Calculated properties

GFN1-xTB (tight binding) gives rhombohedral AlGa₄PAs₄ [R3m] ((0001) in-plane biaxial strain of -2.25%, no out-of-plane cell relaxation) an energy relative to the unstrained cell of 11.34 meV/atom and a mean in-plane stress, positive in tension of -3.713 GPa.

DFT-PBEsol gives hexagonal Hf₂N₂Te [P6₃/mmc] a bulk modulus of 154 GPa.

HSEsol predicts that hexagonal Co₃SnGe₂ [P6/mmm] has a volume of 13.7 Å³ per atom.

MACE-MPA-0 (machine-learned potential) gives orthorhombic CuTi₅ [Cmmm] (remark: doubtful: it relaxed to a cell whose proportions differ from the given one's by over 8%) an energy of formation of 0.01 eV per atom.

DFT-HSE06 gives trigonal Ta₃Hf₂N₄ [P3̄m1] a theoretical band gap of 0.00 eV.

DFT (LDA) predicts that cubic ordered Mg₀.₂₅Hg₀.₇₅S [P4̄3m] has a bulk modulus of 65 GPa.

DFT-HSE06 gives Li2GeTe3 [Imm2] a volume of 30.2 Å³ per atom.

DFT-PBEsol predicts that orthorhombic Fe₈SbAs₂P [Imm2] has a bulk modulus of 157 GPa.